Calculated properties

Calculations on Cs2AgVS4 (010) (Fddd, orthorhombic) (7.0 Å thick layer) with HSE06 hybrid DFT yield an average nearest-neighbour interatomic distance of 2.487 Å, a film thickness (nucleus to nucleus) of 5.222 Å and a smallest interatomic separation of 2.127 Å. Calculations on SrOs2O6 (10-11) (P-31m, trigonal) (13.6 Å thick layer) with r2SCAN meta-GGA yield an average nearest-neighbour interatomic distance of 1.952 Å, a film thickness (nucleus to nucleus) of 12.48 Å and a smallest interatomic separation of 1.752 Å. Calculations on the (110) surface of MoPt2Ag (P4/mmm) (7.9 Å film) with r2SCAN meta-GGA yield an average nearest-neighbour interatomic distance of 2.688 Å, a film thickness (nucleus to nucleus) of 6.232 Å and a smallest interatomic separation of 2.626 Å. With DFT (PBEsol), we obtain for Fe5Pt5Pd2 (100) (C2/m, monoclinic) (6.0 Å thick layer) an average nearest-neighbour interatomic distance of 2.534 Å, a film thickness (nucleus to nucleus) of 4.792 Å and a smallest interatomic separation of 2.479 Å. Calculations on Zr3RuO (110) (Cmcm, orthorhombic) (9.4 Å thick layer) with DFT (PBEsol) yield an average nearest-neighbour interatomic distance of 2.288 Å, a film thickness (nucleus to nucleus) of 8.256 Å and a smallest interatomic separation of 2.108 Å. With r2SCAN meta-GGA, we obtain for the (110) surface of AuCuSi (F-43m) (10.1 Å film) an average nearest-neighbour interatomic distance of 2.432 Å, a film thickness (nucleus to nucleus) of 8.234 Å and a smallest interatomic separation of 2.366 Å. With DFT (PBEsol), we obtain for C14 SmOs2 (10-10) (13.7 Å thick layer) an average nearest-neighbour interatomic distance of 2.700 Å, a film thickness (nucleus to nucleus) of 12.76 Å and a smallest interatomic separation of 2.414 Å. With DFT (PBEsol), we obtain for a (101) film of CaCl2 (about 14 Å thick, with I for the outermost Cl) an average nearest-neighbour interatomic distance of 2.752 Å, a thickness between the outermost atoms of 13.16 Å and a dNN between a substituted site and the rest of the film of 3.015 Å. Calculations on Ir7Rh3 (110) (C2/m, monoclinic) (11.0 Å thick layer) with r2SCAN meta-GGA yield an average nearest-neighbour interatomic distance of 2.630 Å, a film thickness (nucleus to nucleus) of 9.971 Å and a smallest interatomic separation of 2.580 Å. Calculations on CuGeNO (010) (Pmc2_1, orthorhombic) (13.5 Å thick layer) with HSE06 hybrid DFT yield an average nearest-neighbour interatomic distance of 1.824 Å, a film thickness (nucleus to nucleus) of 10.37 Å and a smallest interatomic separation of 1.757 Å. With HSE06 hybrid DFT, we obtain for FrScSe2 (11-20) (P6_3/mmc, hexagonal) (6.0 Å thick layer) an average nearest-neighbour interatomic distance of 2.856 Å, a film thickness (nucleus to nucleus) of 5.594 Å and a smallest interatomic separation of 2.538 Å. With r2SCAN meta-GGA, we obtain for HfFe4Ge6 (001) (I-42m, tetragonal) (4.3 Å thick layer) an average nearest-neighbour interatomic distance of 2.491 Å, a film thickness (nucleus to nucleus) of 3.281 Å and a smallest interatomic separation of 2.358 Å. Calculations on Zr6SnBi2 (10-10) (P-62m, hexagonal) (13.3 Å thick layer) with r2SCAN meta-GGA yield an average nearest-neighbour interatomic distance of 2.927 Å, a film thickness (nucleus to nucleus) of 11.45 Å and a smallest interatomic separation of 2.815 Å. Calculations on Hf3TaFe4 (110) (P4/mmm, tetragonal) (10.9 Å thick layer) with r2SCAN meta-GGA yield an average nearest-neighbour interatomic distance of 2.644 Å, a film thickness (nucleus to nucleus) of 8.979 Å and a smallest interatomic separation of 2.550 Å. With DFT (PBEsol), we obtain for Fe5Sb4 (110) (I4/m, tetragonal) (13.1 Å thick layer) an average nearest-neighbour interatomic distance of 2.486 Å, a film thickness (nucleus to nucleus) of 11.37 Å and a smallest interatomic separation of 2.371 Å. Calculations on MgScZr2 (110) (Pmm2, orthorhombic) (7.7 Å thick layer) with r2SCAN meta-GGA yield an average nearest-neighbour interatomic distance of 3.062 Å, a film thickness (nucleus to nucleus) of 5.255 Å and a smallest interatomic separation of 2.985 Å. With r2SCAN meta-GGA, we obtain for Ag3Br2Cl2 (110) (P-1, triclinic) (9.2 Å thick layer) an average nearest-neighbour interatomic distance of 2.570 Å, a film thickness (nucleus to nucleus) of 9.204 Å and a smallest interatomic separation of 2.507 Å. With HSE06 hybrid DFT, we obtain for TlNiGaF6 (11-20) (P312, trigonal) (5.2 Å thick layer) an average nearest-neighbour interatomic distance of 1.910 Å, a film thickness (nucleus to nucleus) of 4.555 Å and a smallest interatomic separation of 1.773 Å. Calculations on HfCu4Zn4 (110) (I4/mmm, tetragonal) (11.9 Å thick layer) with r2SCAN meta-GGA yield an average nearest-neighbour interatomic distance of 2.584 Å, a film thickness (nucleus to nucleus) of 9.960 Å and a smallest interatomic separation of 2.506 Å. With DFT (PBEsol), we obtain for Co3Pt2NiSi3 (11-20) (P3m1, trigonal) (5.7 Å thick layer) an average nearest-neighbour interatomic distance of 2.278 Å, a film thickness (nucleus to nucleus) of 3.956 Å and a smallest interatomic separation of 2.209 Å. Calculations on a sheet of PtSnMoS6 (P312) (2 layers) with r2SCAN+rVV10 yield an average nearest-neighbour interatomic distance of 2.390 Å, a thickness between the outermost atoms of 8.213 Å and a mean spacing of neighbouring layers of 5.547 Å. With r2SCAN meta-GGA, we obtain for Mn5ZnGa4 (101) (P4/mmm, tetragonal) (7.9 Å thick layer) an average nearest-neighbour interatomic distance of 2.653 Å, a film thickness (nucleus to nucleus) of 7.640 Å and a smallest interatomic separation of 2.626 Å. Calculations on a slab cut parallel to the (11-20) plane of La2Zr3Zn2 (thickness t ≈ 8 Å (ordered-cell indices), Y substitution at the outermost La sites) with DFT (PBEsol) yield an average nearest-neighbour interatomic distance of 2.889 Å, a thickness between the outermost atoms of 5.222 Å and a dNN between a substituted site and the rest of the film of 3.089 Å. Calculations on the (100) surface of Ca6IrAg5 (Cmmm) (7.6 Å film) with r2SCAN meta-GGA yield an average nearest-neighbour interatomic distance of 2.976 Å, a film thickness (nucleus to nucleus) of 5.438 Å and a smallest interatomic separation of 2.821 Å. With HSE06+D3, we obtain for a sheet of Zr2TiSn2Se10 (C2/m) (2 layers) an average nearest-neighbour interatomic distance of 2.629 Å, a thickness between the outermost atoms of 9.790 Å and a mean spacing of neighbouring layers of 6.362 Å. With r2SCAN meta-GGA, we obtain for YSc2Sb3 (100) (I4/mmm, tetragonal) (4.2 Å thick layer) an average nearest-neighbour interatomic distance of 2.861 Å, a film thickness (nucleus to nucleus) of 2.623 Å and a smallest interatomic separation of 2.822 Å. Calculations on LaPdAuGe2 (100) (P4/nmm, tetragonal) (6.6 Å thick layer) with r2SCAN meta-GGA yield an average nearest-neighbour interatomic distance of 2.658 Å, a film thickness (nucleus to nucleus) of 4.667 Å and a smallest interatomic separation of 2.446 Å. With DFT (PBEsol), we obtain for a slab cut parallel to the (100) plane of ScAu8Ag2 (thickness t ≈ 14 Å (ordered-cell indices), Zn substitution at the outermost Ag sites) an average nearest-neighbour interatomic distance of 2.744 Å, a thickness between the outermost atoms of 12.71 Å and a dNN between a substituted site and the rest of the film of 2.568 Å. With r2SCAN meta-GGA, we obtain for TiBi2 (010) (Fddd, orthorhombic) (5.1 Å thick layer) an average nearest-neighbour interatomic distance of 2.847 Å, a film thickness (nucleus to nucleus) of 3.562 Å and a smallest interatomic separation of 2.685 Å. Calculations on a slab cut parallel to the (0001) plane of germanium(IV) nitride (thickness ≈ 8 Å, As substituted for the outermost N) with DFT (PBEsol) yield an average nearest-neighbour interatomic distance of 1.847 Å, a thickness between the outermost atoms of 8.946 Å and a dNN between a substituted site and the rest of the film of 2.461 Å. Calculations on CsSnFBr2 (010) (P2_1/m, monoclinic) (10.9 Å thick layer) with HSE06 hybrid DFT yield an average nearest-neighbour interatomic distance of 2.578 Å, a film thickness (nucleus to nucleus) of 9.096 Å and a smallest interatomic separation of 2.025 Å. Calculations on PbSnTe2 (11-20) (R-3m, rhombohedral) (9.0 Å thick layer) with r2SCAN meta-GGA yield an average nearest-neighbour interatomic distance of 3.005 Å, a film thickness (nucleus to nucleus) of 7.135 Å and a smallest interatomic separation of 2.959 Å.